wurtzite GaN (P63mc), S on N's site next to a vacancy of N, charge +1, spin 1/2, about C1 symmetry, nucleus: Ga with 2 N at 1.95 Å, 1 S at 2.34 Å and 1 Ga at 2.62 Å, 3.16 Å from the atom with the most spin / r2SCAN on HSE06 geometries / nuclear quadrupole coupling constant (NQCC) of gallium-69 36.7 MHz / Voronoi spin population of the atom 0.142 electrons
β-Ga2O3 (C2/m), Li on Ga's site next to Zr on Ga's site, charge +1, spin 1, on the Ga site with 4 O at a mean 1.84 Å and the Ga site with 6 O at a mean 2.00 Å, about C1 symmetry, nucleus: Ga with 6 O at 1.93 to 2.06 Å, 2.01 Å from the atom with the most spin / HSE06 hybrid DFT / nuclear quadrupole coupling constant (NQCC) of gallium-69 12.3 MHz / EFG asymmetry (V_xx − V_yy)/V_zz 0.58 / Voronoi spin population of the atom -0.007 electrons / s-projected spin magnetization within the atom's PAW sphere -0.004 electrons / p-orbital spin population in the atom's PAW sphere -0.007 electrons